r2SCAN gives monoclinic Fe12Dy2P7 [Pm, #6] an elastic constant C11 of 207 GPa, an elastic constant C12 of 107 GPa, an elastic constant C13 of 59.0 GPa, an elastic constant C22 of 206 GPa, an elastic constant C23 of 82.3 GPa and an elastic constant C33 of 220 GPa.
r2SCAN gives Sc2PdPtSb2 [Pm] an E_f of -1.22 eV atom⁻¹.